Crystal	System	Theory	Remark	Result
B at the symmetric [1-210] tilt grain boundary with (20-21) boundary plane in hcp Ru	areal solute density 1/0.72 nm⁻²	DFT-r2SCAN	not checked against measurements; the host has moments that may be an artifact	free-surface segregation energy from an interstitial site in bulk Ru (negative if bound) (solute left where the cleavage finds it) -1.33 eV
carbon segregated at the Ru(0001)∥TiN(001) coincidence interface	one solute atom per 1.01 nm², with TiN strained 3.1% and -0.2% to fit a 16:11 surface-cell match at 4.3° rotation	DFT-r2SCAN	not checked against measurements; an idealized interface, with no sites tried inside the TiN	free-surface segregation energy from an interstitial site in bulk Ru (negative if bound) (solute on the TiN fracture surface) 0.51 eV
N-segregated Ru(0001)/TaN(0001) coincidence interface, with TaN in the WC prototype and Ta-terminated	one solute atom per 1.01 nm², with TaN strained 2.2% and 2.2% to fit a 16:13 surface-cell match at 13.9° rotation	DFT-r2SCAN	not checked against measurements; an idealized interface, with no sites tried inside the TaN; the host has moments that may be an artifact; the conductor would break within itself first	free-surface segregation energy from an interstitial site in bulk Ru (negative if bound) (solute on the Ru fracture surface) -3.14 eV
H at the Ru(0001)/bcc Ta(110) coincidence interface	0.76 nm² of interface per solute atom, supercell with 6:5 surface cells, rotation angle 19.5°, in-plane strains in Ta of 0.2% and -1.8%	DFT-r2SCAN	not checked against measurements; an idealized interface, with no sites tried inside the Ta; the conductor would break within itself first	free-surface segregation energy from an interstitial site in bulk Ru (negative if bound) (solute on the Ru fracture surface) -0.95 eV